DFT-LDA gives Ga$_3$AlBAs$_5$ (space group Cm, No. 8) a calculated widest gap near the Fermi level of 0.602 eV and a calculated gap between filled and empty levels of 0.602 eV.

BEEF-vdW gives an Y-for-La substitution in fergusonite lanthanum orthoniobate (on 1 of 4 sublattice sites) (remark: doubtful: it includes the strain energy of another functional's geometry) a substitution energy of 0.11 eV.

r²SCAN predicts that a slab model of the (001) surface of SrGe (strontium monogermanide) (approx. thickness 10 Å, Ca instead of the outermost Sr) has a density of states within about 0.2 eV of the Fermi level of 0.289 states/eV per atom.

HSE predicts that a (100)-oriented surface of Cu$_2$SiSe$_3$ (space group Imm2, No. 44) (11.7 Å thick layer) has an ionization energy of 5.72 eV.